Calculated properties

Formula & Space group & System & Method & Remark & Result \\
\hline
BN & F-43m & vacancy-C pair (v_{B}–C_{B}), charge +1, spin 3/2, about Cs symmetry, nucleus: C with 4 N at 1.45 to 1.52 Å, part of the defect, 4.08 Å from the atom with the most spin & DD-PBE0 on HSE06 geometries & - & A_iso(¹³C) -5.19 MHz; anisotropic ¹³C HFC A_aniso (A∥ = A_iso + 2A_aniso) 0.62 MHz; Voronoi atomic spin population ρ -0.006 electrons \\
hydroxylated wurtzite ZnO(0001), with 5.6 bridging OH per nm² & - & surface Zn atom (bonded to 3 O, and to F of the adsorbate; 1.4 Å below the adsorbate-free surface's top heavy atom; one of 2 alike) beside reacted NF3 (split into NO (with O from the slab, on O) and 3 × F (on Zn)), coverage 0.92 per nm² & r2SCAN+rVV10 & the slab has an unscreened polarization field; other products may be lower & shortest Zn–O bond length 1.93 Å; d_max(Zn–O) 1.95 Å; d(Zn–F_ads) 2.04 Å \\
HfZrO4 & Pc & Al on Zr's site next to La on Hf's site, polar orthorhombic phase, Hf and Zr in alternate (001) planes, charge -1, spin 1/2, about C1 symmetry, nucleus: La with 8 O at 2.32 to 2.77 Å, part of the defect, 2.49 Å from the atom with the most spin & PBEsol on HSE06 geometries & this charge is never the stable one & Voronoi atomic spin population ρ 0.015 electrons \\
pristine Al(111) slab & - & band of the Ru-C stretch of CH2 bonded to C and Ru (mixed with the skeletal bend at C bonded to O and Ru; skeletal bend at Ru bonded to three Al and six C; the higher in wavenumber of 2 such; one mode per cell) at the reacting site after the step Ru(dmbd)(CO)3 → Ru(dmbd)(CO)2* + CO* (dmbd = 2,3-dimethylbutadiene), 1.1 nm² cell & rev-vdW-DF2 & not checked against measurements; the product may have lower forms & absolute IR intensity A per cell (E-field perpendicular to the surface) 1.0 km/mol \\
Al(CH3)3 adsorbed on the F-precovered (11.9 nm⁻²), Al/Rh-terminated RhAl(110) surface & - & 1.01 nm² cell & rev-vdW-DF2 & the surface itself rearranges; the layer rearranges into a lower form than its reference; an adsorbed state may be short-lived; it may split as it lands; the layer has a lower arrangement that the search missed; may include a further rebuilding of the surface & sum of net atomic Bader charges over the adsorbate 1.06 e; upper end of the adsorbate's harmonic vibrational spectrum 3021 1/cm \\
hexagonal InN & - & Ti dopant on an In site (Ti_{In}), charge +1 & DFT-PBEsol & from a small supercell, whose images affect the defect strongly; the host's gap nearly or wholly closes in this functional & radial force constant of the shortest Ti–N pair 9.4 eV/Å²; k_stretch(Ti–N) for the 2nd–4th closest N atoms to Ti 8.6 eV/Å² \\
hydroxylated anatase TiO2(001) (4.7 terminal OH nm⁻²) & - & reaction O-Ti(NMe2)3* + O3 → O-Ti(NMe2)2(NMeCH2-OOOH)* (oxidant's insertion; following O-H* + Ti(NMe2)4 → O-Ti(NMe2)3* + HNMe2; the grafted Ti is bonded to one O of the surface), 1.28 nm² cell & HSE06-D3(BJ)//r2SCAN+rVV10 & not checked against measurements; one determinant describes ozone poorly; the starting surface has a lower form & apparent barrier referenced to separated reactants -0.36 eV; activation energy of the reverse reaction 2.08 eV \\
amorphous phase of In-Ga-Zn-O with 3:2:1 cation stoichiometry & - & In atom (bonded to 6 O; 3.70 Å from the defect) at an O vacancy (charge +2; the missing O was bonded to 2 In, 1 Ga and 1 Zn; nearest metals Ga at 2.0 Å, In at 2.1 Å, Zn at 2.2 Å, In at 2.2 Å and In at 3.4 Å) & HSE06 on r2SCAN geometries & such values missed their lab check, which had only other elements; a learned potential made the glass & ¹¹⁵In C_Q 254 MHz \\
aqueous cleavage of the Si-C bond of Si(OH)F2-CH2SiH3 (a cluster model of SiC or SiCO) by HF with H3O⁺ & - & 3 further explicit waters, etchant at 1 mol/L, its parts already together, associative path & ωB97M-V/SMD//B3LYP-D4 & this method missed its lab check & Eel(reactant complex) − Eel(separated reactants) -34.3 kJ mol⁻¹; ΔEel(separated reactants → TS1, Si–F formation + H transfer) -19.4 kJ mol⁻¹; electronic energy of the intermediate (IM, adduct) relative to the separated-reactant asymptote -38.2 kJ mol⁻¹; electronic energy of the second transition state relative to the separated reactants (Si-O forms, Si-C breaks and H transfer) 77.2 kJ/mol; product complex (PC) electronic energy relative to infinitely separated reactants -113.2 kJ mol⁻¹ \\
amorphous Ga-Zn oxide (Ga:Zn = 1:2) & - & O atom (bonded to 1 Ga and 2 Zn at 1.84 to 1.96 Å), defect-free, quenched sample 7 & LAK on r2SCAN geometries & such values missed their lab check; a learned potential made the glass & ¹⁷O quadrupole coupling C_Q (eQV_zz/h) -5.00 MHz \\
GaF3(01-12) at its sixfold site & - & reaction Ga(HCOO)3* → Ga vacancy + Ga(HCOO)3(g) at a top Ga atom (originally bonded to 6 F), 2.01 nm² cell & HSE06-D3(BJ)//r2SCAN+rVV10 & not checked against measurements; a state may be metastable & E_des(etch product) 4.80 eV \\
α-cristobalite SiO2 (101) with silanol number αOH = 4.9 nm⁻² (single silanols) & - & Si atom (in ClH3NSi; bonded to H, N and Cl, and to O of the surface) of the adsorbed product of the step O-SiHCl2* + NH3 → O-SiHCl(NH2)* + HCl (earlier: SiHCl3 binds at O-H and loses Cl as HCl), coverage 0.61 per nm² & r2SCAN ΔSCF on r2SCAN+rVV10 geometries & its lab check passed, but had no case like this; the product may have lower forms & Si 2p3/2 core ionization energy (relative to the vacuum level of the surface with no adsorbate, calibrated using one experimental peak) 108.45 eV; Si 2p3/2 core-level shift with respect to the substrate line -0.19 eV; initial-state contribution to the substrate-referenced silicon 2p3/2 binding-energy shift -0.13 eV; Si 2p3/2 XPS shift due to final-state effects, measured from the substrate's own peak -0.06 eV \\
amorphous InGaZnO4 (cooled at 270 K/ps) & - & Ga atom (neighbours O at 1.87, 1.87 and 1.91 Å; H at 1.51 Å; nearest metal In at 2.96 Å; 1.51 Å from the defect) at an O vacancy with one H 4.0 Å away (charge -1; as H on metal; the missing O was bonded to 2 In and 1 Ga; the metals nearest to the vacant site are Zn at 1.7 Å, In at 2.0 Å, In at 2.5 Å, Zn at 3.0 Å and Ga at 3.5 Å) & HSE06 on r2SCAN geometries & such values missed their lab check; a learned potential made the glass; it may ionize in a larger cell; metals trap two of the electrons, and in HSE06 such forms are almost never as stable as charge +1 & ⁷¹Ga quadrupolar coupling constant C_Q -39.9 MHz; asymmetry ηQ of the quadrupole coupling tensor 0.34 \\
La,W-codoped polar orthorhombic Hf0.5Zr0.5O2 (Pca2₁) with 6.25% La and 3.12% W on the cation sites & - & stress-free, one quasi-random Zr15Hf14La2WO64 cell, lowest unconstrained path found for polarization reversal in 32 formula units & r2SCAN+rVV10 & not checked against measurements & transition-state energy for polarization switching, relative to the initial polar state 23.5 meV per formula unit \\
Mo & Im-3m & (100) cleavage through a layer of substitutional Re on Mo sites, 2.52 Re per nm² or 1 per 4 primitive cells of the plane, neutral cell, cut between atomic planes 1.58 Å apart & DFT-r2SCAN & r2SCAN probably overstates the clean faces' magnetism & decohesion stress at 0.25 Å opening without atomic relaxation 31.0 GPa; decohesion stress at 0.45 Å opening without atomic relaxation 40.8 GPa; decohesion stress at 0.65 Å opening without atomic relaxation 43.7 GPa; decohesion stress at 0.9 Å opening without atomic relaxation 41.3 GPa; decohesion stress at 1.4 Å opening without atomic relaxation 30.0 GPa; decohesion stress at 2.2 Å opening without atomic relaxation 13.0 GPa \\
O vacancy with added H and Cl near the interface of SiO2 on Si(001) (model 2) & - & 0.8 Å into the Si from interface 1 & DFT-HSE06 & one site in one model & net spin moment, q = 0 0.00 Bohr magnetons \\